DFT results

thermal ALD of Ir on Ir(111) from IrCl3, then Si2H6, doses: 10 Pa for 2 s then 100 Pa for 10 s, with 5 s purges by a mean-field microkinetic model on r2SCAN+rVV10//rev-vdW-DF2 (worse than guessing on published processes) (remark: this model missed its lab check; some by-products' volatility is assumed; self-limited growth, with solid Ir3Si4 favoured) -> net Ir growth per cycle (100 °C) 0.16 atoms/nm²
IrSi deposition on the Si-terminated (011) face of IrSi (indexed with b < a < c) by thermal ALD with successive exposures to IrF6, SiH4 and H2, doses: 10 Pa for 2 s then 100 Pa for 10 s then 100 Pa for 10 s, with 5 s purges by a mean-field microkinetic model on r2SCAN+rVV10//rev-vdW-DF2 (worse than guessing on published processes) (remark: this model missed its lab check; saturation is unsure, as dense layers rebuild the surface; self-limited growth, off the film's composition; the amount may depend on the film's assumed reach) -> net Ir growth per cycle (100 °C) 1.9 atoms/nm², net Si growth per cycle (100 °C) 1.3 atoms/nm², net Ir growth per cycle (200 °C) 4.3 atoms/nm², net Si growth per cycle (200 °C) 7.2 atoms/nm², net Ir growth per cycle (300 °C) 6.8 atoms/nm², net Si growth per cycle (300 °C) 11 atoms/nm²